Compound  Case  Theory  Remark  Result
RhCl(PF₃)₂* → Rh(PF₃)₂* + Cl* on Rh(111) precovered with 6.4 Cl/nm²  lateral cell area: 1.57 nm²  rev-vdW-DF2  -  stretched Rh-Cl bond length in the TS geometry (bond breaking) 3.01 Å; ν‡ (magnitude of the imaginary frequency, fixed slab) 36 cm^-1; net Bader charge on the adsorbate in the activated complex -0.24 e; ZPE correction to Ea,fwd -0.02 eV
RhCl(CO)₂ + Al → Rh(CO)₂ + AlCl (all species adsorbed on Al/Rh-terminated RhAl(110))  -  rev-vdW-DF2  close to its periodic image, so may depend on the cell's size  stretched Rh-Cl bond length in the TS geometry (bond breaking) 2.52 Å; d(Cl–Al) at the transition state for the incipient bond 3.19 Å; ν‡ (magnitude of the imaginary frequency, fixed slab) 35 cm^-1; net Bader charge on the adsorbate in the activated complex -0.32 e; ZPE correction to Ea,fwd -0.02 eV
decomposition RhCl(CO)* → Rh(CO)* + Cl* over MnP-structured RhSi (011), Si termination, axes b < a < c  -  rev-vdW-DF2  -  stretched Rh-Cl bond length in the TS geometry (bond breaking) 2.62 Å; ν‡ (magnitude of the imaginary frequency, fixed slab) 81 cm^-1; net Bader charge on the adsorbate in the activated complex -0.81 e; ZPE correction to Ea,fwd -0.02 eV